Calculated properties

[HSE06] Au3In2 (P-3m1), -0.8% biaxial strain in the (10-10) plane: density of states within about 0.2 eV of the Fermi energy = 0.215 states/eV per atom, total energy per atom referenced to zero strain = -0.084 meV atom⁻¹, avg. in-plane stress (+ = tension) = -0.023 GPa
[LDA] HfTi3C2N2 (Pmmm): density of states within about 0.2 eV of the Fermi energy = 0.293 states/eV per atom